DFT results

r²SCAN on HSE06 geometries gives C on O's site in bixbyite In2O3 (space group Ia-3) (charge +3, spin 1/2, about C1 symmetry, nucleus: In with 6 O at 2.13 to 2.20 Å, 6.4 Å from the atom with the most spin) (remark: this charge is never the stable one) a quadrupole coupling eQVzz/h of ¹¹⁵In of -111 MHz and a net spin on the atom (in its Voronoi cell) of 0.004 electrons.